DFT results

clean (110)-oriented NiAl surface, surface Al atom (bonded to 6 Ni and 2 Al, and to N of the adsorbate; 0.4 Å above the adsorbate-free surface's top heavy atom; one of 2 alike) beside intact adsorbed Ti(NMe2)4, coverage 1.08 per nm² | r2SCAN+rVV10 | shortest bond length Al-Ni: 2.51 Å | longest bond length Al-Ni: 2.81 Å | shortest bond length Al-Al: 2.88 Å | longest bond length Al-Al: 2.90 Å | bond length Al-N (to the adsorbate): 1.99 Å